{"compound": "Ni2Al3", "space_group": "P-3m1", "system": "dissolved Co, rich limits set by the pure elements or spontaneous vacancies, ignoring other compounds", "method": "r²SCAN", "remark": "this method missed its lab check", "activation energy for Ni-vacancy-mediated diffusion at equilibrium under Ni-rich conditions, referenced to the most stable site [eV]": 4.73, "equilibrium activation energy Q for diffusion via Ni vacancies in the Al-rich limit, measured from its lowest-energy site [eV]": 3.13}